Within r2SCAN, barium titanium oxide (BaTiO3) [R-3] (on the lattice of BaZrO3) is found to have a lowest optical phonon at the zone centre (negative if imaginary) of 63.16 cm⁻¹, a mean electronic relative permittivity of 4.242, a long-wavelength refractive index (mean over directions) of 2.060 and a birefringence (extraordinary less ordinary index) of -0.247. In experiments on unstrained BaTiO3 (P4mm), the electronic permittivity is 5.4 and the size of the birefringence is 0.064 (single crystal, at 600 nm). In experiments on unstrained BaTiO3 (perovskite), the refractive index is 2.4 (single crystal, n0).
Within PBEsol, hexagonal cadmium(II) sulfide (-2% uniaxial strain along [0001]) is found to have a lowest optical phonon at the zone centre (negative if imaginary) of 40.83 cm⁻¹, a mean lattice thermal conductivity at 300 K of 13.61 W/(m K), a lattice thermal conductivity across the c axis at 300 K of 13.79 W/(m K), a lattice thermal conductivity along the c axis at 300 K of 13.26 W/(m K) and a mean lattice thermal conductivity at 300 K with a single isotope of each element of 14.30 W/(m K). In experiments on unstrained CdS (P63mc), the thermal conductivity is 0.2 W/(cm K) (300 K). In experiments on unstrained CdS (greenockite, P63mc), the thermal conductivity is 14 W/(m K) (in the basal plane). In experiments on unstrained CdS (wurtzite, P63mc), the thermal conductivity is 0.2 W/(cm K) (along c).
Within PBEsol, B2GaP2Sb [P3m1] (remark: without LO-TO splitting) is found to have a top optical phonon of 720 cm⁻¹.
Within PBEsol, La5AgS8 [I-4] (remark: without LO-TO splitting) is found to have a top optical phonon of 284 cm⁻¹.
Within PBEsol, caesium hexafluorotitanate (Cs2TiF6) [P-3m1] (on the lattice of Cs2HfF6) is found to have a lowest optical phonon at the zone centre (negative if imaginary) of 42.49 cm⁻¹, a mean electronic relative permittivity of 2.392 and a long-wavelength refractive index (mean over directions) of 1.547.
PRuSe [P2_1/c] (at 12 GPa) was studied in rev-vdW-DF2, where its calculated smallest direct gap equals 0.896 eV.
Ag3Au2Sc2Zn [P-4m2] was studied in PBEsol, where its energy of formation equals -0.43 eV per atom.
GaPtRh2 [Cmmm] was studied in PBEsol, where its density of states within about 0.2 eV of the Fermi level equals 0.761 states/eV per atom, its mean Fermi velocity equals 4.751 10⁵ m/s, its shear modulus (Hill average) equals 111.1 GPa, its Young's modulus (Hill average) equals 290.3 GPa, its Poisson's ratio (Hill average) equals 0.306 and its longitudinal speed of sound in a polycrystal equals 5.331 km/s.